Within r²SCAN+rVV10, Cs2SiS3 (space group C2/m) is found to have a density of 3.33 g/cm³, an energy above competing phases of -44 meV/atom and a cohesive energy of 3.94 eV/atom.
Within DFT (r2SCAN), La₄Sc₄CO₁₀ (space group C2/m) is found to have a density of 5.65 g/cm³ and a cohesive energy of 6.89 eV/atom.
Zr₂SeS₂ (space group Fddd) was studied in DFT (r2SCAN), where its density equals 5.03 g/cm³, its energy above competing phases equals 16 meV/atom, its cohesive energy equals 5.73 eV/atom and its states at Fermi level equals 0.44 per eV per atom.
Within optB86b-vdW, LaTe₃ (space group Cmcm) is found to have a density of 6.76 g/cm³, an energy above competing phases of -11 meV/atom and a states at Fermi level of 0.24 per eV per atom. As measured, it has a density of 6.88 g/cm³ (orthorhombic (pseudotetragonal)).
Within DFT (r2SCAN), Mg₁₄AlSn (space group P6̄m2) is found to have a density of 2.28 g/cm³, an energy above competing phases of 40 meV/atom, a cohesive energy of 1.94 eV/atom and a states at Fermi level of 0.40 per eV per atom.
Within r²SCAN+rVV10, NdMnSi₂ (space group Cmcm) is found to have a density of 5.79 g/cm³, an energy above competing phases of -10 meV/atom and a states at Fermi level of 0.30 per eV per atom.
Hf₄Nb₄C₃N (space group Pm) (non-spin-polarized) was studied in DFT (r2SCAN), where its density equals 10.54 g/cm³, its cohesive energy equals 7.35 eV/atom and its states at Fermi level equals 0.422 per eV per atom.
Mg3Au6Zn (space group P21/m) was studied in DFT (r2SCAN), where its density equals 12.84 g/cm³, its energy above competing phases equals 7 meV/atom, its cohesive energy equals 3.15 eV/atom and its states at Fermi level equals 0.26 per eV per atom.
ZrAl3-type Pd₃In (space group I4/mmm) was studied in DFT (r2SCAN), where its density equals 11.28 g/cm³, its energy above competing phases equals -23 meV/atom, its cohesive energy equals 4.18 eV/atom and its states at Fermi level equals 0.19 per eV per atom.
Within DFT (r2SCAN), ordered Ga₀.₅Al₀.₅P (space group P4̄m2) is found to have a density of 3.23 g/cm³, an energy above competing phases of 4 meV/atom and a cohesive energy of 3.93 eV/atom.
Fe4Al3Si (space group P4/mmm) was studied in DFT (r2SCAN), where its density equals 5.83 g/cm³, its energy above competing phases equals 31 meV/atom, its cohesive energy equals 4.50 eV/atom and its states at Fermi level equals 0.39 per eV per atom.
Sc₃Hf₄N₈ (space group C2/m) was studied in DFT (r2SCAN), where its density equals 8.77 g/cm³, its energy above competing phases equals 79 meV/atom, its cohesive energy equals 7.02 eV/atom and its states at Fermi level equals 0.11 per eV per atom.